Formula, Symmetry, Case, Functional, Energy of substitution [eV]
LT-TiPtGe, -, "molybdenum at the germanium position, 1 in 8", HSE06, 4.60
CaAg2In5, Immm, "zinc at the silver position, 1 in 6", PBEsol, 0.26